[r2SCAN+rVV10] hydroxylated (0001) surface of wurtzite-type ZnO, bearing 5.6 bridging OH groups per square nanometre, reaction O-H* + SiMe3(NMe2) → O-SiMe3* + HNMe2 (first ligand exchange), 1.08 nm² cell (remark: this method missed its lab check on barriers; a higher saddle may lie on the way; a more strongly bound state lies off this path; the polar slab has an unscreened field): energy barrier measured from the adsorbed state = 0.86 eV, effective energy barrier including the desorption step (largest climb from any state to any later state) = 0.86 eV
[LAK on r2SCAN geometries] amorphous 10:1:1 indium-gallium-zinc oxide, interstitial H (charge 0; as H on metal; nearest metals Zn at 1.8 Å, In at 2.4 Å, Ga at 2.7 Å, In at 3.0 Å and Ga at 3.1 Å) (remark: not checked against measurements; a learned potential made the glass; this form is never the stable one in HSE06): second-moment width √M2 of the full In, Ga and H ESR hyperfine envelope = 22.2 mT, standard deviation of the complete electron paramagnetic resonance line shape from hyperfine coupling to all indium, gallium and hydrogen nuclei but the single largest contributor = 12.5 mT, unpaired-spin participation ratio relative to the cell size (about 180 atoms) = 0.028
[B2GP-PLYP-D3(BJ)//ωB97X-D3(BJ)] the gas-phase dissociative electron attachment e⁻ + GaOCl → GaO + Cl⁻ (remark: not checked against measurements): reaction threshold energy from thermochemistry at 0 K = 0.38 eV
[PBEsol (partly with r2SCAN force constants) + T-matrix and Boltzmann transport] zinc-blende InP [F-43m], Li on In's site, charge -2, no free-carrier scattering, 1e20 defects/cm³ (remark: the same calculation in r2SCAN missed its lab check on dopants that give free carriers; the defect's scattering is probably a little low; the change in the bonds probably reaches beyond the atoms calculated): phononic thermal conductivity kph at 200 K = 25.9 W/m·K, phononic thermal conductivity kph at 400 K = 15.0 W/m·K, phononic thermal conductivity kph at 600 K = 10.5 W/m·K
[HISS] silicon, chlorine interstitial (Clᵢ), net spin 0 μB at charge +1 and 1 μB at charge 0 (remark: depends on the cell's size; such values missed their lab check): vertical optical transition energy for electron ionization at q = 0 = 0.08 eV, vertical emission energy for recombination of a valence band hole with the defect in charge state 0 = 1.34 eV, vertical photoionisation energy for hole release from charge state +1 = 1.39 eV
[PBE0-D3(BJ)//ωB97X-D3(BJ)] gas-phase dissociative ionization e⁻ + AlMe2(Me-amd) → AlMe2 + Me-amd⁺ (rearranged) + 2 e⁻, Me-amd: N,N'-dimethylacetamidinato (remark: not checked against measurements): reaction threshold energy from thermochemistry at 0 K = 13.15 eV
[r2SCAN on HSE06 geometries] monoclinic HfO2 [P21/c], interstitial H next to interstitial O, charge 0, spin 1/2, about C1 symmetry, nucleus: Hf with 7 O at 2.03 to 2.26 Å, 2.19 Å from the atom with the most spin (remark: this charge is never the stable one; the isotropic part lacks core polarization): ¹⁷⁷Hf Fermi contact hyperfine interaction = -13.6 MHz, ¹⁷⁷Hf anisotropic hyperfine parameter b (A∥ = a + 2b) = -0.66 MHz
[LAK on r2SCAN geometries] InP (F-43m) with a substitutional carbon concentration of 1.2×10²¹ cm⁻³ (6.25% of the phosphorus sublattice), periodic array of neutral dopants, at the undoped r2SCAN+rVV10 lattice, no spin-orbit coupling (remark: not checked against measurements): change in VBM energy due to doping, with the host atom cores as reference = 0.091 eV, spectral weight retained by the valence band edge = 98 %, C contribution to the valence band maximum = 5.7 %, energy shift of the bottom of the conduction band on doping, with the cores of the host atoms lined up = -0.141 eV, Bloch spectral weight of the CB edge = 94 %, C-projected weight of the conduction-band edge = 4.5 %
[r2SCAN+rVV10] wurtzite AlN with Zn on 8.33% of the cation sites and Hf on 8.33% of the cation sites, (0001) film at -1% biaxial strain, one quasi-random Al40Zn4Hf4N48 cell: mean Born effective charge of aluminum at right angles to the c axis = 2.58 e, mean Z*zz of Al (z ∥ c) = 2.72 e, mean Born effective charge of zinc at right angles to the c axis = 1.77 e, mean Z*zz of Zn (z ∥ c) = 1.97 e, mean Born effective charge of hafnium at right angles to the c axis = 3.53 e, mean Z*zz of Hf (z ∥ c) = 4.14 e
[RPBE ΔSCF on r2SCAN+rVV10 geometries] adsorbate-free Mo(110), C atom (bonded to 2 F and C, and to Mo of the surface) of intact adsorbed hexafluorobutadiene, coverage 0.89 per nm² (remark: its lab check passed, but had no case like this; at best metastable, as a reacted form is lower): EB(C 1s) (EF = 0, calibrated to one experimental line) = 287.45 eV
[LAK on r2SCAN geometries] amorphous indium gallium oxide with an atomic In:Ga ratio of 1:1, O atom (bonded to 1 In and 2 Ga; 3.84 Å from the defect) at an O vacancy holding two H (charge +2; as one H on metal and a hydroxyl; the missing O was bonded to 1 In and 2 Ga; nearest metals Ga at 1.6 Å, In at 2.1 Å, Ga at 2.7 Å, Ga at 3.0 Å and In at 3.2 Å) (remark: such values missed their lab check; a learned potential made the glass): oxygen-17 quadrupolar coupling C_Q = 4.36 MHz
[rev-vdW-DF2] W in place of one Al atom 4.0 Å below the Al-terminated Al3Ta(110) surface: height of W relative to the top atomic plane of the clean surface = -3.90 Å, distance of W from the ideal lattice position = 0.07 Å, W–Ta nearest-neighbour distance = 2.71 Å, W–Al nearest-neighbour distance = 2.82 Å, QTAIM charge of W = -1.33 e, maximal displacement magnitude among host atoms = 0.07 Å
[r2SCAN with semicore states] amorphous 4:1:1 indium-gallium-zinc oxide, In atom (bonded to 5 O at 2.04 to 2.29 Å), defect-free, quenched sample 4 (remark: such values missed their lab check, which had only other elements; a learned potential made the glass; the sign means little, as η is near 1): ¹¹⁵In nuclear quadrupole coupling constant (C_Q) = 166 MHz
[r2SCAN+rVV10] a-Al₂O₃ (7.2 OH/nm²), reaction MeSO3H → O3SMe* + H* (by O-H scission; MeSO3H = methanesulfonic acid), 1.11 nm² cell (remark: one patch of a glass that a learned potential made; the slab has a lower form): interatomic distance across the newly formed H–O bond in the relaxed product = 1.03 Å, interatomic distance across the newly formed O–Al bond in the relaxed product = 1.84 Å
[HSE06 on r2SCAN+rVV10 geometries] rutile TiO2 with 2 Al for Ti and 1 O vacancy in 16 formula units, lowest arrangement found, (101) film strained 50% of the way to the lattice of SnO2, space group P1 (remark: not checked against measurements; the rutile cell can't hold a distortion that may lower it; for one orientation of the dopants): computed VBM–CBM gap = 3.6 eV
[PBEsol ΔSCF on HSE06 geometries] a-HfO₂/a-InGaZn₄O₇ stack, Ga atom (bonded to 4 O at 1.79 to 1.94 Å; 5.2 Å into the amorphous InGaZn4O7 from the interface) in a stack (remark: atoms' shifts narrowly missed their lab check; one small model of the interface): Ga 2p core-electron binding energy shift (ΔCEBE), with the a-InGaZn₄O₇ interior average set to zero = 0.16 eV, initial-state Ga 2p CLS (vs. a-InGaZn₄O₇ interior average) = 0.18 eV, final-state screening component of the Ga 2p XPS shift from the mean line in the bulk-like region of the amorphous InGaZn₄O₇ = -0.02 eV
[r2SCAN on r2SCAN+rVV10 geometries] substitutional scandium at the Hf site in the 180° polarization domain wall lying on (100) in Pca2_1 HfO₂, with the tetragonal pattern kept and the polar layers in register, charge -1, defect at (0, 0, 0) of the non-polar parent's cell, one defect per 51 Å² of wall (remark: not checked against measurements; the fixed cell favours places midway through a step; uncorrected for its images' field, which can attract the wall): binding energy between defect and domain wall, Eb > 0 for attraction = 0.010 eV
[HISS + one-dimensional multiphonon theory with HSE06 coupling] HfZrO4 [Pc], W on Hf's site, net spin 3 μB at charge -1 and 2 μB at charge -2 (remark: one charge is never the lowest (negative U); from an extrapolated curve; such values missed their lab check badly, and real capture can be far faster): σn(T = 300 K) for direct multiphonon capture of an electron at a defect of charge -1 = 1.8e-17 cm²
[r2SCAN+rVV10] substitutional Gd on the Hf site at the 90° head-to-tail (011) domain wall of orthorhombic Pca2_1 HfO₂, a twin that exchanges b and c, by the operation (a,c,b), charge -1, defect at (0.5, 0.5, 0) of the non-polar parent's cell, one defect per 74 Å² of wall (remark: not checked against measurements; the two domains differ here, though by symmetry they shouldn't; the periodic cell distorts the wall's potential step; the wall slides freely from some places; uncorrected for its images' field, which can attract the wall): binding energy between defect and domain wall, Eb > 0 for attraction = 0.194 eV
[RPBE on rescaled rev-vdW-DF2 geometries] Mg_W defect 1.2 Å beneath the Si-terminated surface of tetragonal WSi₂(112), Mg relaxes off the site (remark: the same calculation in rev-vdW-DF2 missed its lab check on pure metals): energy to replace one tungsten atom with magnesium using the elemental solids as reservoirs = 1.79 eV, energy of segregation from the corresponding site 5.1 Å deep to this site (negative if favorable) = -0.47 eV
[rev-vdW-DF2//r2SCAN+rVV10] bare W(110), reaction HfCl4 → HfCl3* + Cl* at a full inhibitor layer of benzotriazole (bound by benzotriazole → C6H5N3*; 2.0 per nm²), less one molecule per cell,, 1.48 nm² cell (remark: not checked against measurements): energy of the transition state with respect to the separated reactants = -2.45 eV, reaction barrier from the adsorbed state = 0.42 eV, inhibitor-induced shift in transition-state energy (inhibited minus uninhibited surface, each at its best site) = 0.16 eV, reaction energy from the separated reactants to the adsorbed products = -2.47 eV
[rev-vdW-DF2] C5H5 adsorbed on Pt(111), 1.69 nm² cell (remark: lies above a mixture of thinner and denser layers in rev-vdW-DF2): work function at a coverage of 3.5 per nm² = 3.59 eV, Δq_Bader per adsorbate (mean, negative for electron gain) at 3.5 nm⁻² = -0.11 e
[RPBE] O vacancy near the amorphous HfO₂/amorphous In₂O₃ interface, 6.5 Å into the amorphous In2O3 from interface 2, total charge 0, reaction: the O vacancy + H2 → 2 H on its cations (remark: one path at one site in one model; not checked against measurements): initial-state energy relative to the isolated neutral site and gas-phase H₂ = 1.44 eV, apparent activation energy relative to the separated neutral site and gas-phase H₂ = 2.03 eV, EFS − E(site⁰) − E(H₂, gas) = 1.54 eV
[HSE06] an O vacancy with added S near the interface of amorphous Al2O3 on amorphous InGaZnO4, 1.5 Å into the amorphous InGaZnO4 from interface 1 (remark: one site in one model; a metastable level; this method missed its lab check): trap energy ET − EV for the +1/0 transition, with respect to the a-InGaZnO₄ valence band = 1.15 eV